DFT results

Within HISS, interstitial O₂ in amorphous In-Zn-O (In:Zn = 5:1) (at a site beside a void where it rests at charge 0 as a triplet O2 molecule, with O bonded to In at 2.65 Å, and O bonded to In at 2.54 Å, Fermi level at the conduction band minimum, against O2 gas) (remark: a learned potential made the glass; not checked against measurements, and a related check on crystals missed; without dispersion; one site in one model) is found to have a defect formation energy, q = 0 of 1.01 eV, a defect formation energy, q = -1 of -0.28 eV and a defect formation energy, q = -2 of -0.35 eV.
Within scalar-relativistic MP2, an isolated pair of neutral Tc and Ir atoms (lowest electronic state found, head-on collision, by centre-of-mass energy) (remark: not checked against measurements; lacks spin-orbit coupling, which matters here; far from CCSD(T), as second order isn't enough) is found to have an apsis of the collision at 10 eV of 1.533 Å.